Calculated properties

monoclinic Bi2SrK (C2/m), (201) face | r2SCAN | work function 2.78 eV
rhombohedral Mo2NbTi2 (R-3m), (01-18) face | r2SCAN | work function 4.15 eV
orthorhombic NiNbAs (Pnma), (112) face, treated as non-magnetic | r2SCAN | work function 4.50 eV
tetragonal In2Eu2Ca2N (I41/amd), (105) face | r2SCAN | work function 2.65 eV
orthorhombic RuMgGe (Pnma), (100) face | r2SCAN+rVV10 | work function 3.39 eV
orthorhombic CuFe2Ge2 (Pmma), (013) face | r2SCAN | work function 4.57 eV
monoclinic OsTa5 (C2/m), (11-2) face | r2SCAN | work function 4.70 eV
triclinic Ga2Fe3Tc4 (P-1), (011) face | r2SCAN | work function 4.59 eV